InRh(BO3)2 in R-3 by r2SCAN+rVV10 => formation energy per atom -2.06 eV per atom
ThSnAs2 in P4/mmm by PBE => formation energy per atom -0.68 eV per atom
Li4OsN4 in P4_2/nmc by PBE => formation energy per atom -0.34 eV per atom
Pb2TiReO6 in Imma by r2SCAN+U => formation energy per atom -2.02 eV per atom
Ti6PdSb in Fm-3m by r2SCAN => formation energy per atom -0.35 eV per atom
La4Gd2Pb2C in I4/mmm by r2SCAN+rVV10 => formation energy per atom -0.54 eV per atom
Na5Tl2Cl7 in Cmmm by r2SCAN+rVV10 => formation energy per atom -1.84 eV per atom
Ti4Be4Al in Immm by r2SCAN => formation energy per atom -0.21 eV per atom
RhTe6Br3 in R-3c, no spin by PBE => formation energy per atom -0.28 eV per atom
Hg3OCl in I213 by r2SCAN+rVV10 => formation energy per atom -0.34 eV per atom
AuIrS2 in P2/c by vdW-DF3-opt2 => formation energy per atom -0.17 eV per atom
ordered AgBi3Te2.5S2.5 in Pm by PBE => formation energy per atom -0.24 eV per atom
Fr2GeH6 in P6_3mc by r2SCAN => formation energy per atom -0.11 eV per atom
RbCdAs in P6_3/mmc by r2SCAN => formation energy per atom -0.53 eV per atom
EuCoO2 in P4/mmm by r2SCAN => formation energy per atom -2.13 eV per atom
Sr2VMoO6 in Fm-3m by r2SCAN => formation energy per atom -2.87 eV per atom
CaRu4Zn2Ge2 in I4/mmm by r2SCAN => formation energy per atom -0.17 eV per atom
Rb2FeO4 (rubidium ferrate) in Pnma by r2SCAN => formation energy per atom -1.56 eV per atom
NiRhF7 in P-1 by r2SCAN+U => formation energy per atom -1.79 eV per atom
Pb2ZrVO6 in I4mm by r2SCAN+U => formation energy per atom -2.42 eV per atom
Cs3TmO3 in C2/m by r2SCAN => formation energy per atom -2.15 eV per atom
PuVO4 in I41/amd by r2SCAN+U => formation energy per atom -3.05 eV per atom
RaBa2WO6 in I4/m by r2SCAN => formation energy per atom -2.82 eV per atom
LiYS2 in R-3m by r2SCAN => formation energy per atom -2.12 eV per atom
BiS (bismuth monosulfide) in C2/m by r2SCAN+rVV10 => formation energy per atom -0.25 eV per atom
Gd2IrAu3Ga4 in P-4m2 by r2SCAN => formation energy per atom -0.67 eV per atom
Y2SnSe5 in P2_1/m by r2SCAN+rVV10 => formation energy per atom -1.42 eV per atom
EuNi2B6 in Cmmm by PBE => formation energy per atom -0.33 eV per atom
TlPdF3 in Pm-3m by r2SCAN => formation energy per atom -1.60 eV per atom
CsCd(NO2)3 in R3 by PBE => formation energy per atom -0.66 eV per atom
MgCr2Se4 in Fd-3m by r2SCAN => formation energy per atom -1.03 eV per atom
PrSbTe in Pnma by PBE => formation energy per atom -1.18 eV per atom